Calculated properties

bare β-Si3N4(0001), C atom (bonded to H and 2 C) of intact adsorbed RuCp2, coverage 0.67 per nm² by r²SCAN ΔSCF on r²SCAN+rVV10 geometries (remark: not checked against measurements; the surface is metastable, as it has a lower form; partly dissociated, with a bond stretched by over 18%) => initial-state part of the C 1s shift (relative to C bonded to H, 2 C and Ru in gaseous RuCp2) 1.85 eV